interfacial Co in the Mo(110)/Ti-TiN(111) coincidence interface (Ti-terminated TiN), one solute atom per 0.98 nm², matched at 14:13 surface cells, rotated by 0.8°, TiN strained by 0.2% and -2.7%
functional: DFT-r2SCAN
remark: not checked against measurements; an idealized interface, with no sites tried inside the TiN
free-surface segregation energy from a substitutional site in bulk Mo (negative if bound) (solute on the Mo fracture surface): -0.49 eV

Ru at the Σ5 symmetric tilt grain boundary with [001] tilt axis and (210) GB plane in bcc Mo, one solute atom per 0.89 nm²
functional: DFT-r2SCAN
remark: not checked against measurements; the fracture surfaces are metastable
free-surface segregation energy from a substitutional site in bulk Mo (negative if bound) (solute at its most stable site on either fracture surface): -1.02 eV